Calculated properties

vdW-DF3-opt1 gives the orthorhombic Au1 Pt1(100) surface in Cmmm, #65 (6.9 Å film) a work function φ of 5.22 eV.
GGA-PBEsol predicts that a (001) film of Cu3 Sn1 (about 10 Å thick, with Al for the outermost Sn) has a work function φ of 4.61 eV.